{"compound": "Sr2InIrO6 double perovskite", "method": "r²SCAN shifted to the HSE06 gap", "RI (long-wavelength limit)": 2.43, "ion-clamped dielectric constant": 5.90, "n(589 nm)": 2.41, "long-wavelength Δn": 0.085, "birefringence Δn at 589 nm": 0.493, "direct-transition absorption onset at α = 1 × 10⁴ cm⁻¹ [eV]": 1.53}
{"compound": "C26H22CuN8O12", "space_group": "P-1, #2", "method": "r²SCAN+rVV10 shifted to the HSE06 gap", "RI (long-wavelength limit)": 1.69, "ion-clamped dielectric constant": 2.86, "n(589 nm)": 1.72, "long-wavelength Δn": 0.224, "birefringence Δn at 589 nm": 0.240, "Abbe number": 37}
{"compound": "K2AgNpO6", "space_group": "I4/mmm", "method": "r²SCAN shifted to the HSE06 gap", "remark": "Its Ag is formally divalent, but has no moment here. Opposed spins weren't tried, and may lie lower and have a far wider gap, so this state and its values may be false", "RI (long-wavelength limit)": 2.56, "ion-clamped dielectric constant": 6.58, "n(589 nm)": 3.40, "long-wavelength Δn": 0.761, "birefringence Δn at 589 nm": 1.747, "direct-transition absorption onset at α = 1 × 10⁴ cm⁻¹ [eV]": 2.11}
{"compound": "Tl6CdI2Br6", "space_group": "Fm-3m, #225", "method": "r²SCAN shifted to the HSE06 gap + spin-orbit coupling", "RI (long-wavelength limit)": 2.19, "ion-clamped dielectric constant": 4.80, "n(589 nm)": 2.36, "direct-transition absorption onset at α = 1 × 10⁴ cm⁻¹ [eV]": 2.68, "computed offset of the absorption onset above the band gap [eV]": 0.18, "direct-transition absorption onset at α = 10 × 10⁴ cm⁻¹ [eV]": 3.23}
{"compound": "Ag2SeF6", "space_group": "C2/m, #12", "method": "r²SCAN shifted to the HSE06 gap", "RI (long-wavelength limit)": 1.82, "ion-clamped dielectric constant": 3.32, "n(589 nm)": 1.87, "long-wavelength Δn": 0.039, "birefringence Δn at 589 nm": 0.041, "Abbe number": 23}
{"compound": "CeCuMgS3", "space_group": "P2_1/m, #11", "method": "r²SCAN shifted to the HSE06 gap", "RI (long-wavelength limit)": 2.55, "ion-clamped dielectric constant": 6.51, "n(589 nm)": 2.44, "long-wavelength Δn": 0.235, "birefringence Δn at 589 nm": 0.561, "direct-transition absorption onset at α = 1 × 10⁴ cm⁻¹ [eV]": 1.67}
{"compound": "Rb3AcPu2Te6", "space_group": "C2/m", "method": "r²SCAN+rVV10 shifted to the HSE06 gap", "RI (long-wavelength limit)": 2.31, "ion-clamped dielectric constant": 5.32, "n(589 nm)": 2.52, "long-wavelength Δn": 0.182, "birefringence Δn at 589 nm": 0.335, "direct-transition absorption onset at α = 1 × 10⁴ cm⁻¹ [eV]": 2.22}
{"compound": "C11H18N2O3S2", "space_group": "P-1, #2", "method": "r²SCAN+rVV10 shifted to the HSE06 gap", "RI (long-wavelength limit)": 1.72, "ion-clamped dielectric constant": 2.97, "n(589 nm)": 1.76, "long-wavelength Δn": 0.234, "birefringence Δn at 589 nm": 0.265, "Abbe number": 30}
{"compound": "CsAuPo", "space_group": "Pmma", "method": "r²SCAN+rVV10 shifted to the HSE06 gap", "RI (long-wavelength limit)": 2.70, "ion-clamped dielectric constant": 7.31, "n(589 nm)": 3.46, "long-wavelength Δn": 0.815, "birefringence Δn at 589 nm": 1.779, "direct-transition absorption onset at α = 1 × 10⁴ cm⁻¹ [eV]": 1.90}
{"compound": "zinc-blende BePo", "space_group": "F-43m", "method": "r²SCAN shifted to the HSE06 gap + spin-orbit coupling", "RI (long-wavelength limit)": 2.92, "ion-clamped dielectric constant": 8.55, "n(589 nm)": 3.33, "direct-transition absorption onset at α = 1 × 10⁴ cm⁻¹ [eV]": 1.78, "computed offset of the absorption onset above the band gap [eV]": 0.33, "direct-transition absorption onset at α = 10 × 10⁴ cm⁻¹ [eV]": 2.78}
{"compound": "C6H10O5", "space_group": "P2_1, #4", "method": "r²SCAN+rVV10 shifted to the HSE06 gap", "RI (long-wavelength limit)": 1.58, "ion-clamped dielectric constant": 2.50, "n(589 nm)": 1.59, "long-wavelength Δn": 0.078, "birefringence Δn at 589 nm": 0.083, "Abbe number": 71}
{"compound": "KHg(SCN)3", "space_group": "P2_1/m, #11", "method": "r²SCAN shifted to the HSE06 gap", "RI (long-wavelength limit)": 1.94, "ion-clamped dielectric constant": 3.76, "n(589 nm)": 2.02, "long-wavelength Δn": 0.397, "birefringence Δn at 589 nm": 0.446, "Abbe number": 15, "measured": "KHg(SCN)3 (phase not stated): refractive index = 1.843 (at 589 nm, middle principal value)"}
{"compound": "CsScGeBr6", "space_group": "P312, #149", "method": "r²SCAN+rVV10 shifted to the HSE06 gap", "RI (long-wavelength limit)": 1.91, "ion-clamped dielectric constant": 3.63, "n(589 nm)": 1.98, "long-wavelength Δn": 0.070, "birefringence Δn at 589 nm": 0.100, "Abbe number": 15}
{"compound": "K2CoCl4 (dipotassium tetrachlorocobaltate)", "space_group": "P2_1/m, #11", "method": "r²SCAN+U+rVV10 shifted to the HSE06 gap", "RI (long-wavelength limit)": 1.63, "ion-clamped dielectric constant": 2.64, "n(589 nm)": 1.65, "long-wavelength Δn": 0.012, "birefringence Δn at 589 nm": 0.012, "Abbe number": 42}
{"compound": "Al2Se3 (dialuminum triselenide)", "space_group": "P2_1/c, #14", "method": "r²SCAN+rVV10 shifted to the HSE06 gap", "RI (long-wavelength limit)": 2.29, "ion-clamped dielectric constant": 5.25, "n(589 nm)": 2.40, "long-wavelength Δn": 0.038, "birefringence Δn at 589 nm": 0.055, "Abbe number": 17}
{"compound": "Na3HoEr2Te6", "space_group": "C2/m, #12", "method": "r²SCAN+rVV10 shifted to the HSE06 gap", "RI (long-wavelength limit)": 2.61, "ion-clamped dielectric constant": 6.79, "n(589 nm)": 2.91, "long-wavelength Δn": 0.172, "birefringence Δn at 589 nm": 0.302, "direct-transition absorption onset at α = 1 × 10⁴ cm⁻¹ [eV]": 2.96}
{"compound": "CsNaFe9(PO4)6F2", "space_group": "P-1, #2", "method": "r²SCAN+U shifted to the HSE06 gap", "RI (long-wavelength limit)": 1.71, "ion-clamped dielectric constant": 2.93, "n(589 nm)": 1.73, "long-wavelength Δn": 0.013, "birefringence Δn at 589 nm": 0.014, "Abbe number": 49}
{"compound": "AlPS4 (aluminium thiophosphate)", "space_group": "I-4, #82", "method": "r²SCAN shifted to the HSE06 gap", "RI (long-wavelength limit)": 2.22, "ion-clamped dielectric constant": 4.93, "n(589 nm)": 2.30, "long-wavelength Δn": 0.055, "birefringence Δn at 589 nm": 0.056, "Abbe number": 21}
{"compound": "Fr4TlBr5", "space_group": "I4, #79", "method": "r²SCAN+rVV10 shifted to the HSE06 gap", "RI (long-wavelength limit)": 1.74, "ion-clamped dielectric constant": 3.04, "n(589 nm)": 1.78, "long-wavelength Δn": 0.002, "birefringence Δn at 589 nm": 0.000, "Abbe number": 27}
{"compound": "KLa(SO4)2·H2O", "space_group": "P3_221, #154", "method": "r²SCAN shifted to the HSE06 gap", "RI (long-wavelength limit)": 1.57, "ion-clamped dielectric constant": 2.45, "n(589 nm)": 1.58, "long-wavelength Δn": 0.034, "birefringence Δn at 589 nm": 0.035, "Abbe number": 87, "measured": "KLa(SO4)2(H2O) (P21/c): refractive index = 1.584 (single crystal, at 591 nm, middle principal value, 298 K)"}
{"compound": "Ra2BiI", "space_group": "R-3m, #166", "method": "r²SCAN shifted to the HSE06 gap + spin-orbit coupling", "RI (long-wavelength limit)": 2.65, "ion-clamped dielectric constant": 7.04, "n(589 nm)": 2.68, "long-wavelength Δn": 0.058, "birefringence Δn at 589 nm": 0.428, "direct-transition absorption onset at α = 1 × 10⁴ cm⁻¹ [eV]": 1.09}
{"compound": "TlNiTcF6", "space_group": "Imma", "method": "r²SCAN+U shifted to the HSE06 gap", "RI (long-wavelength limit)": 1.70, "ion-clamped dielectric constant": 2.89, "n(589 nm)": 1.75, "long-wavelength Δn": 0.077, "birefringence Δn at 589 nm": 0.122, "direct-transition absorption onset at α = 1 × 10⁴ cm⁻¹ [eV]": 2.67}
{"compound": "BaEuCl2F2", "space_group": "P4mm", "method": "r²SCAN shifted to the HSE06 gap", "RI (long-wavelength limit)": 1.70, "ion-clamped dielectric constant": 2.89, "n(589 nm)": 1.72, "long-wavelength Δn": 0.014, "birefringence Δn at 589 nm": 0.016, "Abbe number": 40}
{"compound": "ordered Rb0.25K0.75NO3", "space_group": "R32, #155", "method": "r²SCAN shifted to the HSE06 gap", "RI (long-wavelength limit)": 1.48, "ion-clamped dielectric constant": 2.18, "n(589 nm)": 1.49, "long-wavelength Δn": 0.226, "birefringence Δn at 589 nm": 0.243, "Abbe number": 43}